{"formula": "Ba2HgAs2", "sg": "Cmc21", "xc": "r2SCAN+rVV10", "density [g/cm³]": 6.45, "energy above competing phases [meV/atom]": -29, "cohesive energy [eV/atom]": 3.36}
{"formula": "AgPb3SbTe5", "sg": "R3m", "xc": "r2SCAN+rVV10", "density [g/cm³]": 7.80, "energy above competing phases [meV/atom]": 27, "cohesive energy [eV/atom]": 3.09}
{"formula": "LaYb3Pd4", "sg": "Im-3m", "xc": "r²SCAN", "density [g/cm³]": 10.32, "energy above competing phases [meV/atom]": 27, "cohesive energy [eV/atom]": 4.12, "states at Fermi level [per eV per atom]": 1.68}
{"formula": "La2Zn", "sg": "Pnma", "xc": "r²SCAN", "density [g/cm³]": 6.45, "cohesive energy [eV/atom]": 3.35, "states at Fermi level [per eV per atom]": 0.645}